Simulation summary

According to ωB97M-V/SMD//B3LYP-D4, the second transition state in the aqueous cleavage of the Si-Ge bond of SiH(GeH3)(OH)-GeH3 (a cluster model of SiGe) by F⁻ with NH4⁺ (3 further explicit waters, etchant at 1 mol/L, its parts already together, associative path; at this point: Si-Ge breaks) has a Wiberg bond index of the Si–Ge bond to the leaving group of 0.14, a net atomic charge of the silicon centre from intrinsic atomic orbitals of 1.26 e and a net atomic charge of the leaving Ge from IAO population analysis of -0.39 e.
At the ωB97M-V/C-PCM//B3LYP-D4 level, the aqueous cleavage of the Si-Ge bond of SiH2(OH)-GeH3 (a cluster model of SiGe) by F⁻ with NH4⁺ (3 further explicit waters, etchant at 1 mol/L, its parts already together, associative path) (remark: this method missed its lab check; ωB97M-V's barriers for Ge and SiGe are far above those from measured etch rates) shows a Δ‡G at 25 °C (greatest increase from the reactants or any preceding local minimum) of 39.7 kJ mol⁻¹ and a common logarithm of the transition-state theory (TST) rate per bond per second with 1 molar pre-associated etchant at 25 °C of 5.8.
At the HSE06 level, a Hf atom (bonded to 6 O at 2.00 to 2.22 Å; 2.7 Å from the defect's centre; 2.9 Å into the amorphous HfO2 from the interface) at an O vacancy with added H (charge +3; 0.5 Å into the amorphous HfO2 from the interface) in a stack of HfO2/Si(001) interface (remark: one small model of the interface; includes a wider rearrangement of the stack; atoms move off their sites; the passivant doesn't stay bonded at the defect) shows an IAO-derived net atomic charge q(Hf) in the ground state of 1.55 e.
At the r2SCAN+rVV10 level, a free-standing (100) film of 6 cation layers cut from body-centred tetragonal (P42/mnm) ZnO (indexed on a 5.5 × 5.5 × 3.3 Å cell, 2×1 cell, with 4 H2O taken up on each face per 36 Å² cell) (remark: not checked against measurements; some molecules are loosely bound and turn easily; sensitive to the arrangement of H) shows an absolute difference in E_vac between the top and bottom surfaces of 0.00 eV and a change in ionization potential relative to the bare film (from the bulk VBM, averaged over both surfaces) of -0.23 eV.
According to r2SCAN-D4//ωB97X-D3(BJ), the gas-phase protolysis Rh(EtCp)(chd) + HBr → Rh(chd)Br + EtCpH (EtCpH: 1-ethylcyclopentadiene, chd: 1,3-cyclohexadiene) (remark: the same calculation in ωB97M-V missed its lab check on transition metals' reaction enthalpies) has a H(products) − H(reactants) at 298 K of 64.6 kJ mol⁻¹.
At the r²SCAN level, an indium substitutional neighboring a platinum substitutional (InSi–PtSi) in Si (total magnetic moment 1 μB for q = 0 and 0 μB for q = -1) (remark: such values missed their lab check) shows a full width at half maximum of the emission band at 0 K for hole capture at charge -1 of 0.09 eV.
At the rev-vdW-DF2 level, the reaction Ir(acac)3* + H* → Ir(acac)2* + Hacac* on Ir(211) precovered with 5.5 H per nm² (1.82 nm² cell, Hacac: acetylacetone (enol), acac: acetylacetonate) (remark: this method missed its lab check on clean surfaces' barriers; the barrier may be too high, as the path starts above the reactants' lowest state; the path may rise further; only an estimate, as no saddle converged) shows an activation barrier from reactants adsorbed at infinite separation of 2.24 eV.
According to HSE06, a cobalt substitutional (CoGe) in Ge (at the measured lattice, charge -1, spin 1, about C3v symmetry, nucleus: Ge with 4 Ge at 2.44 to 2.45 Å, 6.18 Å from the atom with the most spin, mean of 6 alike) (remark: sensitive to the k-mesh) has a spin density integrated over the atom's Voronoi cell of 0.009 electrons, an atomic s spin population ρs (PAW sphere) of 0.003 electrons and a PAW-sphere p spin population of the atom of 0.003 electrons.
According to PBEsol ΔSCF on r2SCAN geometries, a Zr atom (bonded to 4 O at 1.99 to 2.34 Å and 1 N at 2.11 Å; bonded to the added N; 2.3 Å into the orthorhombic Hf0.5Zr0.5O2 from the electrode's outer plane that the polarization points away from) at N on O's site (1.8 Å into the orthorhombic Hf0.5Zr0.5O2 from the electrode's outer plane that the polarization points away from) in a stack of orthorhombic Hf0.5Zr0.5O2 between W(001) electrodes (remark: atoms' shifts narrowly missed their lab check; one small model of the interface; a final state screened by an electron from the metal, up to 1 eV under the poorly screened one; the oxide's binding energies are probably too high) has a Zr 3d binding energy relative to gas-phase ZrF4 (solid referenced to the Fermi level, gas to the vacuum level) of -9.70 eV.
At the LAK on r2SCAN geometries level, an O atom (bonded to 2 Ga and 1 Zn; 3.23 Å from the defect) at an O vacancy (charge +2; the missing O was bonded to 2 In and 2 Zn; nearest metals Zn at 2.1 Å, In at 2.3 Å, In at 2.3 Å, Zn at 2.4 Å and Zn at 3.5 Å) in amorphous In-Ga-Zn oxide (In:Ga:Zn = 2:1:3) (remark: such values missed their lab check; a learned potential made the glass; the sign means little, as η is near 1) shows a NQCC C_Q for ¹⁷O of -4.11 MHz.
At the PBEsol level, a Ta monomer at a close-packed step on Rh(100) (remark: the same calculation in r2SCAN+rVV10 missed its lab check on barriers) shows a migration barrier on the upper terrace, by hopping of 1.401 eV, an Ea for hopping along the step foot of 0.893 eV, an energy barrier for an adatom at the upper step edge to hop down to the lower terrace of 2.089 eV, a ΔEES for the hopping mechanism, ETS(descent) − ETS(terrace) of 0.989 eV, a downhill exchange barrier at the step, from the upper edge of 0.797 eV and an Ehrlich-Schwoebel (ES) barrier, exchange mechanism, as descent saddle minus terrace saddle of -0.303 eV.
At the HSE06 ΔSCF on r2SCAN+rVV10 geometries level, a C atom (in C5H7O2, which has no bond to the surface; bonded to H and 2 C) of reacted acetylacetone (enol) (split into C5H7O2 (with no bond to the surface) and H (on N)) on GaN(10-10), with one NH2 on each top Ga and one H on each top N (coverage 1.01 per nm²) (remark: its lab check passed, but had no case like this; other products may be lower) shows a binding energy Eb of the carbon 1s level with respect to the vacuum level of the surface without adsorbates (calibrated to one measured line) of 288.08 eV.
At the rev-vdW-DF2 level, the reaction HfCpN* + H* → HfN* + CpH* on Hf/N-terminated HfN(100) (remark: the saddle is only one stage's, and another may be higher; DFT didn't follow the whole path) shows a d(Hf–C) at the transition state for the bond being cleaved of 2.44 Å, a C–H distance in the transition state, forming bond of 1.53 Å, a magnitude of the imaginary frequency at the transition state in the rigid-slab approximation of 1294 cm⁻¹, a net QTAIM charge on the adsorbate in the transition state of -1.02 e and a ZPE correction to Ea,fwd of -0.06 eV.
At the HSE06 level, S on Si's site near the interface of pseudomorphic Si0.75Ge0.25 on Si(001) (2.1 Å from the interface 1 plane, in Si0.75Ge0.25, coordinated to 4 Si) (remark: one site in one model; this method missed its lab check) shows an isotropic Si-29 hyperfine coupling constant of the atom with the largest spin density, charge state +1 of -187.7 MHz.
At the r2SCAN+rVV10 on r2SCAN geometries level, the recoil ejection of N from the surface of N-modified Mo(100) (7.6 N nm⁻² added to the bare surface) (PKA: N with 4 N–Mo bonds to the surface, depth from topmost atom: 0.03 Å, direction: outward normal, cell: 0.79 nm², temperature: 0 K) (remark: the same calculation in r2SCAN missed its lab check on differences between elements' cohesive energies) shows a neutral N removal energy at frozen geometry of 7.21 eV.
According to PBE0-D3(BJ)/SMD//B3LYP-D4, Si-O bond cleavage in the Si(OH)3-OC(O)CH3 cluster model of deposited SiO2 by H3PO4 in aqueous solution (3 added explicit waters, c(etchant) = 1 mol/L, along the associative path) (remark: this method missed its lab check; the change with temperature is unreliable) has a log10 of the Eyring rate constant per bond (s⁻¹) at 80 °C and 1 M etchant of 6.0 and a log10 of the Eyring rate constant per bond (s⁻¹) at 160 °C and 1 M etchant of 5.2.
According to r2SCAN with half a core hole, an O atom (of a hydroxyl; neighbours Ga at 1.89 Å (which has 4 O), Zn at 2.17 Å (5 O), In at 2.19 Å (5 O); H at 1.012 Å; 1.01 Å from the defect) at interstitial H (charge +1; as a hydroxyl; nearest metals Ga at 2.5 Å, In at 2.6 Å, In at 2.6 Å, Zn at 2.8 Å and In at 2.9 Å) in amorphous In-Ga-Zn-O (In:Ga:Zn = 2:1:1) (1 eV line broadening, absolute energy scale set by the measured peak of ZnO) (remark: not checked against measurements; a learned potential made the glass) has an oxygen K-edge photoabsorption cross section at peak 1 of 2 of 1.35 Mb and a X-ray absorption cross-section σ at the 2nd of 2 O K-edge peaks of 0.52 Mb.
At the r²SCAN level, He at a vacancy trap on the Ni sublattice of Ni3Si in Pm-3m, No. 221 (He in a Ni vacancy surrounded by 8 Ni and 4 Si, vacancy creation included, He supplied as gas, removed Ni to pure Ni) (remark: not checked against measurements) shows a heat of solution without zero-point correction of 3.75 eV and a ZPE-corrected solution energy of 3.85 eV.
At the r²SCAN level, Ni at the (10-13)[1-210] symmetric tilt grain boundary of hcp Ru (Γ = 1/0.67 atoms/nm²) (remark: this method missed its lab check) shows an impurity segregation energy from substitutional solution in bulk ruthenium, energetically most favourable site (negative if bound) of -0.45 eV.
According to r²SCAN, a Ga atom (bonded to 4 O; 2.44 Å from the defect) at interstitial H (charge -1; as a hydroxyl; nearest metals Ga at 2.4 Å, Ga at 2.4 Å, Zn at 2.6 Å, Ga at 3.2 Å and Ga at 3.3 Å) in amorphous InGaZnO4 (cooled at 3 K/ps) (remark: such values missed their lab check; a learned potential made the glass; it may ionize in a larger cell; metals trap two of the electrons, and in HSE06 such forms are almost never as stable as charge +1) has a ⁷¹Ga quadrupole coupling constant (C_Q) of 19.5 MHz and an electric field gradient asymmetry parameter of 0.62.
At the HSE06 level, interstitial-type O defect near the boundary of non-crystalline ZrO2 on non-crystalline Al2O3 (5.3 Å inside a-ZrO2 from interface 1, Zr coordination number 3 (q = +2) and 3 (q = -2)) (remark: one site in one model; its depth differs with its charge) shows a total spin moment in charge state +1 of 1 μB, a distance from the O atom to its nearest bonded neighbour, O, charge state +1 of 1.312 Å, an IAO atomic charge of O for the defect in charge state +1 of -0.12 e and a peak single-atom spin from Hirshfeld population analysis, on O, in the +1 charge state of 0.63 μB.
At the rev-vdW-DF2//r2SCAN+rVV10 level, the ligand transfer F* + B(CH3)3 → CH3* + BF(CH3)2, which hands CH3 to a top Al atom (originally bonded to 2 O and 2 F) on fluorinated α-Al2O3(0001), θ(F) = 10.2 nm⁻² (1.37 nm² surface cell) (remark: not checked against measurements; the starting site has a lower form) shows an E_ads before reaction (negative = bound) of -0.24 eV, a ΔE_rxn (separated reactants → separated products) of 0.04 eV, a reaction energy before product desorption, relative to the separated reactants of -0.10 eV and an energy to desorb the gaseous product of 0.14 eV.
At the TASK level, arsenic on the aluminum site near the interface of Al2O3 on cation-terminated In0.5Ga0.5As(001) (3.2 Å into the amorphous Al2O3 from interface 1, the upper cation-terminated (001) face of In0.5Ga0.5As against Al2O3, at a site bonded to 4 O) (remark: one site in one model; shallow levels aren't counted) shows a thermodynamically stable charge state for all Fermi levels in the In0.5Ga0.5As gap of 0.00 e.
At the LAK on r2SCAN geometries level, ZnSe (F-43m) with Br on 1.56% of the Se sites (3.4×10²⁰ cm⁻³) (periodic array of neutral dopants, at the undoped r2SCAN lattice, no spin-orbit coupling) (remark: not checked against measurements) shows a Fermi level referenced to the CBM in the charged, jellium-compensated undoped cell with as many conduction electrons of 0.803 eV.